First-principles data

Calculations on HoMgIn intermetallic (P-62m) with r2SCAN yield an unscreened Drude plasma energy of 1.86 eV, a minimum unscreened ħω_p over polarizations of 1.52 eV, a lowest plasmon energy of 12.30 eV, a negative of the ratio of the real to the imaginary part of the permittivity at 633 nm of 0.19, a solar absorptance of an opaque sample of 40 % and a visible light transmittance of a 10 nm film of 19 %.
Calculations on PtZnIn intermetallic (P-62m) with r2SCAN yield an unscreened Drude plasma energy of 5.48 eV, a minimum unscreened ħω_p over polarizations of 5.42 eV, a lowest plasmon energy of 12.08 eV, a negative of the ratio of the real to the imaginary part of the permittivity at 633 nm of 1.4, a solar absorptance of an opaque sample of 22 % and a visible light transmittance of a 10 nm film of 25 %.